Simulation summary

Fr2TaBr6 (Fm-3m) was studied in r2SCAN+rVV10, where its formation energy per atom equals -1.54 eV atom⁻¹. Bi3SbTe2 (C2/c) was studied in r2SCAN+rVV10, where its bare plasma frequency ω_pl equals 6.84 eV, its rms band velocity at the Fermi level equals 9.24 ×10⁵ m/s, its ρλ equals 10.6 ×10⁻¹⁶ Ω m², its minimum unscreened plasma frequency equals 5.60 eV, its largest intraband plasma frequency equals 7.80 eV and its electrical resistivity times electron mean free path (ρ·λ) for transport along the best axis equals 8.55 ×10⁻¹⁶ Ω m². Within r2SCAN meta-GGA, TlSrLaCuO5 (P4mm) is found to have a theoretical min. direct gap of 1.05 eV and a theoretical band gap including spin-orbit coupling of 0.60 eV. Ho2Pt (Pnma) was studied in r2SCAN meta-GGA, where its real permittivity ε′ at 633 nm equals 2.7 and its imaginary permittivity ε″ at 633 nm equals 18. Within r2SCAN meta-GGA, Zr3Ir2PtZn3 (P-62m) is found to have a first-neighbor distance r(Pt–Zn) of 2.58 Å, a first-neighbor distance r(Ir–Zn) of 2.66 Å and a first-neighbor distance r(Zr–Ir) of 2.78 Å. Cr2MnSi6 (C222) was studied in r2SCAN meta-GGA, where its volume dependence of the magnetic moment, ∂ln m/∂ln V equals 4.47 and its K equals 198 GPa. Ni2MnSnO6 (R3) was studied in r2SCAN+U shifted to the HSE06 gap, where its theoretical absorption onset energy minus bandgap equals 0.22 eV, its photon energy hν at the 10 per micron onset of direct absorption equals 2.76 eV, its direct contribution to the absorption coefficient at 589 nm equals 0.00 per μm and its ideal solar cell efficiency η (thickness L = 0.5 μm, direct absorption) equals 9.5 %. Within r2SCAN meta-GGA, Sc5Sb2 (Cmcm) is found to have a Sc 3d electron count per atom (filled states) of 1.9, a normalized first moment of the occupied Sc 3d projected density of states about E_F of -1.37 eV, a Sb 5s electron count per atom (filled states) of 1.6, a normalized first moment of the occupied Sb 5s projected density of states about E_F of -10.08 eV, a Sb 5p electron count per atom (filled states) of 4.1 and a normalized first moment of the occupied Sb 5p projected density of states about E_F of -3.34 eV. LaScPd2 (R-3m) was studied in r2SCAN meta-GGA, where its V/N equals 22.6 Å³/atom. Ti2MnSi3 (P63/mmc) was studied in r2SCAN meta-GGA, where its ρλ product along the least favorable axis equals 28.0 ×10⁻¹⁶ Ω m². Within r2SCAN meta-GGA, CuSnSbS4 (Imma) (remark: metallic, and in good metals electrons carry most of the heat) is found to have a B/G of 2.68, a longitudinal sound velocity of 4.75 km s⁻¹, a transverse elastic wave velocity v_t of 2.37 km s⁻¹, an average sound velocity of 2.66 km s⁻¹, a Debye temp. of 283 K and a theoretical minimum κ_L of 0.68 W/(m·K). TiSb3S8 (R-3m) was studied in r2SCAN+rVV10, where its 11 component of the elastic stiffness tensor in Voigt notation equals 130 GPa, its 12 component of the elastic stiffness tensor in Voigt notation equals 36.8 GPa, its 13 component of the elastic stiffness tensor in Voigt notation equals 10.9 GPa, its 33 component of the elastic stiffness tensor in Voigt notation equals 32.9 GPa, its 44 component of the elastic stiffness tensor in Voigt notation equals 9.8 GPa and its 14 component of the elastic stiffness tensor in Voigt notation equals 3.3 GPa.